DFT results

formula	functional	Ga-S bond distance to the departing ligand in the reactant complex [Å]	total Wiberg-Mayer bond order to the leaving ligand	inverse compliance constant of the breaking bond [N/m]	q_Bader(leaving ligand) in the reactant [e]	De to unrelaxed fragments [kJ mol⁻¹]
gas-phase reaction GaCl2(SH) → GaCl2 + SH	PBE0-D3(BJ)	2.164	1.11	239	-0.37	340
gas-phase reaction GaCl2(SMe) → GaCl2 + SMe	PBE0-D3(BJ)	2.157	1.12	241	-0.34	324